Simulation summary

| Formula | Symmetry | System | Method | Remark | Result |
|---|---|---|---|---|---|
| the gas-phase dissociative electron attachment e⁻ + SiHClBr → SiClBr + H⁻ | - | - | r2SCAN-D4//ωB97X-D3(BJ) | not checked against measurements | thermochemical threshold energy at 0 K 1.53 eV |
| Si(100)-(2×1), with one H on each dimer atom | - | reaction aniline → NHPh* + H* (by N-H scission, opening one of the surface's Si-Si bonds), 1.18 nm² cell | r2SCAN+rVV10 | - | length of the new H-Si bond in the product 1.49 Å; length of the new N-Si bond in the product 1.74 Å |
| GaN (P63mc) with Te on 1.39% of the N sites (6.1×10²⁰ cm⁻³) | - | periodic array of neutral dopants, at the undoped r2SCAN lattice, no spin-orbit coupling | LAK on r2SCAN geometries | not checked against measurements | Fermi level above the conduction band edge 0.914 eV |
| AlH2Cp adsorbed on Al-terminated Al3Ta(110) | - | - | RPBE//rev-vdW-DF2 | the same calculation in rev-vdW-DF2 missed its lab check | formation energy (against AlH2Cp(g)) -1.56 eV; formation energy (against Al(s), CH4(g) and H2(g)) 5.60 eV |
| bare ruthenium(0001) | - | reaction Hf(OtBu)4 → Hf(OtBu)3* + OtBu* (Hf(OtBu)4 = tetrakis(tert-butoxo)hafnium) at a full inhibitor layer of bis(dimethylamino)dimethylsilane (bound by SiMe2(NMe2)2 → SiC6H17N2* + ½ H2; 1.9 per nm²), less one molecule per cell,, lateral cell area: 1.57 nm² | r2SCAN+rVV10 | not checked against measurements; a product has no bond to the surface, and might desorb | reaction energy (from the separated reactants to the adsorbed products) 0.65 eV |
| CH3CH(CH3)NCH on Ni/Si-terminated NiSi(111) | - | - | rev-vdW-DF2 | - | net Bader charge on the adsorbate -1.77 e; work function change on adsorption (one adsorbate per 1.16 nm²) -0.64 eV; highest harmonic wavenumber of the adsorbate 3018 cm-1 |
| gas-phase dissociative ionization e⁻ + SiMe2(NH2) → SiMe(NH2) + CH3⁺ + 2 e⁻ | - | - | r2SCAN-D4//ωB97X-D3(BJ) | not checked against measurements | thermochemical threshold energy at 0 K 12.32 eV |
| Al | Fm-3m | randomly placed interstitial H atoms, 2.9 per 100 lattice sites | LDA on PBEsol geometries | - | density of states at the Fermi level 0.40 states/(eV atom) |